Computed values

platinum dibromide (PtBr₂) (space group C2/m) / r2SCAN+rVV10 / computed band gap E_g 0.9 eV